Computed values

| compound | symmetry | theory | effective mass of holes in the a–b plane [m_0] |
|---|---|---|---|
| Li<sub>7</sub>N<sub>2</sub>Cl | R-3m | DFT-r2SCAN | 1.1 |
| PuKF<sub>4</sub> | P4/mmm | DFT-r2SCAN | 47 |